1. CdZnAsI (R3m): PET-MAD-S 1.6+D3(BJ) (machine-learned potential) volume 30.1 Å³/atom
2. BiRuO3 (R3c): r2SCAN volume 12.1 Å³/atom
3. In3GaN4 (P3m1): PET-OMat-S (machine-learned potential) volume 15.0 Å³/atom
4. MnFe2Pd2Ni7 (P4mm), (001) biaxial strain, ε = +2%: PET-OMat-S (machine-learned potential) volume 12.2 Å³/atom
5. WMo5C6 (Amm2), -0.5% uniaxial strain along [001]: PBEsol volume 10.2 Å³/atom
6. CuAuAg6In4 (Cm): LDA volume 17.4 Å³/atom
7. AlSbFe2O6 (R3): PBEsol volume 10.5 Å³/atom
8. GeSi5 (P3m1), (0001) biaxial strain, ε = +2.25%: PBEsol volume 21.2 Å³/atom
9. SI2 (P42/mnm): r²SCAN+D3(BJ) volume 38.0 Å³/atom
10. ordered Sn0.5Si0.5O2 (C2), under 4 GPa: PBEsol volume 15.1 Å³/atom
11. Nb2MoSi6 (Immm): PBE volume 14.4 Å³/atom
12. Sn2GeSi (Cm): PBEsol volume 21.9 Å³/atom